Crystal & System & Theory & Remark & Result \\
\hline
amorphous In-Ga-O with In:Ga = 1:5 & O atom (neighbours Ga at 1.88 Å (which has 4 O), Ga at 2.00 Å (4 O), Ga at 2.01 Å (4 O); 1.76 Å from the defect) at an O vacancy holding one H (charge 0; as H on metal; the missing O was bonded to 3 Ga; nearest metals Ga at 1.7 Å, Ga at 1.9 Å, Ga at 2.2 Å, In at 3.1 Å and Ga at 3.4 Å) & LAK on r2SCAN geometries & a learned potential made the glass; this form is never the stable one in HSE06 & s-channel spin population in the atom's projector augmented-wave sphere 0.012 electrons; p spin population ρ_p inside the atom's PAW sphere 0.067 electrons \\
amorphous In-Ga oxide (In:Ga = 1:1) & In atom (neighbours O at 2.13, 2.14, 2.14, 2.15, 2.21 and 2.42 Å; nearest metal Ga at 2.93 Å; 4.98 Å from the defect) at an O vacancy (charge +1; the missing O was bonded to 1 In and 2 Ga; nearest metals Ga at 1.7 Å, In at 1.9 Å, Ga at 2.5 Å, Ga at 3.3 Å and In at 3.4 Å) & HSE06 on r2SCAN geometries & a learned potential made the glass; this form is never the stable one in HSE06 & s-channel spin population in the atom's projector augmented-wave sphere 0.002 electrons; p spin population ρ_p inside the atom's PAW sphere 0.001 electrons; net spin of d character in the atom's projector augmented-wave sphere 0.001 electrons \\
amorphous In-Ga-Zn oxide (In:Ga:Zn = 2:1:1) & In atom (neighbours O at 2.13, 2.15, 2.21, 2.23, 2.27 and 2.37 Å; nearest metal Zn at 3.08 Å; 4.11 Å from the defect) at an O vacancy (charge +1; the missing O was bonded to 1 In, 1 Ga and 1 Zn; nearest metals Ga at 1.7 Å, In at 1.9 Å, Zn at 2.0 Å, Ga at 3.2 Å and Zn at 3.5 Å) & DFT (r2SCAN) & a learned potential made the glass; this form is never the stable one in HSE06 & s-channel spin population in the atom's projector augmented-wave sphere 0.002 electrons; p spin population ρ_p inside the atom's PAW sphere 0.001 electrons; net spin of d character in the atom's projector augmented-wave sphere 0.000 electrons \\
amorphous-phase InGaZnO4 & H atom (neighbours Zn at 1.72 Å (which has 4 O), In at 2.13 Å (6 O); nearest O at 2.17 and 2.52 Å) with the most spin in its sphere at interstitial H (charge 0; as H on metal; nearest metals Zn at 1.7 Å, In at 2.1 Å, In at 2.7 Å, In at 3.1 Å and Ga at 3.3 Å) & HSE06 on r2SCAN geometries & a learned potential made the glass; the structure isn't a minimum in HSE06; this form is never the stable one in HSE06 & s-channel spin population in the atom's projector augmented-wave sphere 0.225 electrons \\
a-InGaZnO (In:Ga:Zn = 1:3:2) & Zn atom (neighbours O at 1.91, 2.00 and 2.04 Å; nearest metal In at 3.05 Å; 1.99 Å from the defect) at an O vacancy (charge +1; the missing O was bonded to 1 In and 2 Zn; nearest metals In at 2.0 Å, Zn at 2.0 Å, Zn at 2.5 Å, In at 3.4 Å and In at 3.4 Å) & DFT (r2SCAN) & a learned potential made the glass; this form is never the stable one in HSE06 & s-channel spin population in the atom's projector augmented-wave sphere 0.031 electrons; p spin population ρ_p inside the atom's PAW sphere 0.029 electrons; net spin of d character in the atom's projector augmented-wave sphere 0.007 electrons \\
a-InGaZnO (In:Ga:Zn = 1:4:1) & Ga atom (neighbours O at 1.82, 1.82 and 1.91 Å; nearest metal Ga at 3.13 Å; 1.73 Å from the defect) with the most spin in its sphere at an O vacancy (charge +1; the missing O was bonded to 3 Ga; nearest metals Ga at 1.7 Å, Ga at 2.0 Å, Ga at 2.1 Å, Ga at 2.8 Å and Ga at 3.4 Å) & HSE06 on r2SCAN geometries & a learned potential made the glass; this form is never the stable one in HSE06 & s-channel spin population in the atom's projector augmented-wave sphere 0.108 electrons; p spin population ρ_p inside the atom's PAW sphere 0.120 electrons; net spin of d character in the atom's projector augmented-wave sphere 0.008 electrons \\
a-InGaZnO (In:Ga:Zn = 4:1:1) & O atom (neighbours Ga at 1.84 Å (which has 3 O), Zn at 2.00 Å (4 O), Zn at 2.03 Å (4 O), Zn at 2.20 Å (4 O); 2.6 Å from the defect) at an O vacancy (charge +1; the missing O was bonded to 1 In, 1 Ga and 2 Zn; nearest metals Ga at 1.7 Å, Zn at 2.3 Å, In at 2.4 Å, Zn at 2.5 Å and Zn at 3.3 Å) & DFT (r2SCAN) & a learned potential made the glass; it may ionize in a larger cell; this form is never the stable one in HSE06 & s-channel spin population in the atom's projector augmented-wave sphere 0.006 electrons; p spin population ρ_p inside the atom's PAW sphere 0.046 electrons \\
amorphous In-Zn-O with In:Zn = 1:2 & O atom (neighbours Zn at 1.92 Å (which has 4 O), In at 2.20 Å (6 O), In at 2.28 Å (6 O), In at 2.31 Å (6 O); H at 2.24 Å; 2.24 Å from the defect) at interstitial H (charge 0; as H on metal; nearest metals Zn at 1.7 Å, Zn at 1.8 Å, In at 2.3 Å, In at 2.7 Å and Zn at 3.5 Å) & HSE06 on r2SCAN geometries & a learned potential made the glass; this form is never the stable one in HSE06 & s-channel spin population in the atom's projector augmented-wave sphere 0.006 electrons; p spin population ρ_p inside the atom's PAW sphere 0.126 electrons \\